When CsMnFeCl6 (P312, no. 149) is calculated with r2SCAN+U+rVV10, the Curie transition temperature is 8.9 K, the magnetic ordering temperature in the mean-field approximation is 30 K, the Curie-Weiss temperature θCW is -41 K and the width of the magnon spectrum is 3.4 meV.
We ran r2SCAN meta-GGA on Li2Np3PuS6 (C2/m, no. 12) and found that its Pu magnetic moment is 5.00 μB.
We ran r2SCAN+U on KTlUI6 (P-31c, no. 163) and found that its U magnetic moment is 2.06 μB.
We ran r2SCAN meta-GGA on Pb8O3(B2O5)(BO3)2 (Aea2, no. 41) and found that its DOS effective mass md* of the conduction band is 0.96 m_0, its effective density of states in the conduction band at 300 K is 2.4e+19 per cm³, its energy offset of the second conduction band from the first is 0.21 eV, its hole effective mass mh* is 3.9 m_0, its valence band DOS mass is 3.7 m_0 and its effective density of states in the valence band at 300 K is 1.8e+20 per cm³.
When Ni2VO3(PO4) (Cm) is calculated with r2SCAN+U, the theoretical E_gap is 2.60 eV.
When Sc2MgHfP4 (P2/m, no. 10) is calculated with r2SCAN meta-GGA, the density of states at the Fermi energy including spin-orbit interaction is 0.11 per eV per atom and the cohesive energy per atom with spin-orbit coupling (SOC) is 5.02 eV per atom.
When CaTa6C3S6 (C2/m, no. 12) is calculated with r2SCAN meta-GGA, the unscreened Drude plasma energy is 4.07 eV, the minimum Drude plasma frequency over polarization directions is 0.57 eV, the lowest plasmon energy is 1.78 eV, the transparency window width above the plasmon energy is 0.00 eV, the solar absorptivity of the opaque material is 54 % and the visible light transmission (VLT) through a 10 nm film is 58 %.
When AgCu4(PO4)3 (C2/c, no. 15) is calculated with r2SCAN meta-GGA, the net magnetization is 0.00 μB per atom.
When FrIn3Br8 (P-3m1, no. 164) is calculated with r2SCAN+rVV10, the Fr-site Vzz is -16.2 ×10²¹ V/m² and the asymmetry parameter of the electric field gradient at Fr is 0.00.
We ran r2SCAN+rVV10 on Rb3Tl3PbCl8 (R-3m, no. 166) and found that its electron effective mass is 0.58 m_0.
We ran r2SCAN meta-GGA on CrCoIr3 (P-1) and found that its intraband plasma frequency is 2.24 eV, its root mean square (RMS) electron velocity on the Fermi surface is 1.90 ×10⁵ m/s, its interconnect figure of merit ρλ is 20.7 ×10⁻¹⁶ Ω m², its lowest plasma frequency ωp is 2.01 eV, its maximum plasma frequency is 2.47 eV and its product of resistivity and electron mean free path along the most favourable axis is 17.0 ×10⁻¹⁶ Ω m².
When La2PdPtSb2 (P3m1, no. 156) is calculated with r2SCAN+rVV10, the ⟨q_Bader⟩(La) is 1.63 e, the ⟨q_Bader⟩(Pd) is -0.84 e, the ⟨q_Bader⟩(Pt) is -1.25 e and the ⟨q_Bader⟩(Sb) is -0.58 e.
We ran r2SCAN meta-GGA on Ba2AuZn4Ge3 (P-4m2, no. 115) and found that its shortest Zn–Ge distance is 2.57 Å, its shortest Au–Zn distance is 2.63 Å and its shortest Ba–Zn distance is 3.45 Å.
Experimentally, FeAs2 (Pnnm) has a density of 7.477 g/cm³ (orthorhombic, 300 K). We ran r2SCAN meta-GGA on iron diarsenide (FeAs2) (Pnnm, no. 58) and found that its modulus of rigidity (G) is 127 GPa, its Young's modulus of elasticity is 297 GPa, its transverse contraction ratio is 0.17, its D_calc is 7.59 g/cc, its bulk modulus B is 149 GPa and its A^U is 0.41.
When La2Pd4InSn3 (P-4m2) is calculated with r2SCAN meta-GGA, the electron occupation of the 5d subshell per lanthanum atom is 2.0, the occupied La 5d band center relative to the Fermi level is -2.09 eV, the electron occupation of the 4f subshell per lanthanum atom is 0.1, the occupied La 4f band center relative to the Fermi level is -1.68 eV, the electron occupation of the 4d subshell per palladium atom is 9.3 and the occupied Pd 4d band center relative to the Fermi level is -3.28 eV.
When Ti3Pd (Pm-3n, no. 223) is calculated with r2SCAN meta-GGA, the V/N is 16.1 Å^3/atom.
When Cs3Au3Ga (C2/m) is calculated with r2SCAN meta-GGA, the ⟨q_Bader⟩(Cs) is 0.71 e, the ⟨q_Bader⟩(Au) is -0.83 e and the ⟨q_Bader⟩(Ga) is 0.34 e.
We ran r2SCAN meta-GGA on LaPd2Sn (P63/mmc, no. 194) and found that its imaginary part of the interband dielectric function at 0.5 eV is 44, its imaginary part of the interband dielectric function at 0.75 eV is 21, its imaginary part of the interband dielectric function at 1 eV is 13, its imaginary part of the interband dielectric function at 1.25 eV is 9.2, its imaginary part of the interband dielectric function at 1.5 eV is 7.2 and its imaginary part of the interband dielectric function at 2 eV is 7.7.
When C32H28Br2CuN4 (P-1, no. 2) is calculated with r2SCAN+rVV10, the shortest H–C distance is 1.08 Å, the shortest N–C distance is 1.32 Å, the C–C nearest-neighbor distance is 1.38 Å, the shortest N–Cu distance is 1.94 Å and the shortest Cu–Br distance is 2.46 Å.
We ran r2SCAN+U on Sr2DyCu2GaO7 (Ima2, no. 46) and found that its total mag. moment w/o 4f contribution is 0.00 μB per formula unit.
We ran r2SCAN+rVV10 on Ba2LaInSe4 (P2/m) and found that its E_above_hull is 115 meV atom⁻¹, its cohesive energy (E_coh) is 4.68 eV per atom and its D_calc is 5.29 g/cc.
We ran r2SCAN meta-GGA on Ba3In2PaO9 (P-3m1, no. 164) and found that its average Bader volume per Ba atom is 23.6 Å^3, its average Bader volume per In atom is 11.0 Å^3, its average Bader volume per Pa atom is 14.8 Å^3 and its average Bader volume per O atom is 14.2 Å^3.
We ran r2SCAN meta-GGA on the 193Ir Mössbauer parameters of Sc4Ir5Al (P4/mmm, no. 123) and found that its ⟨δ⟩ relative to Ir metal is 0.70 mm/s.
When RbLiPaBr6 (P-31c, no. 163) is calculated with HSE06 hybrid DFT, the theoretical E_gap is 3.38 eV.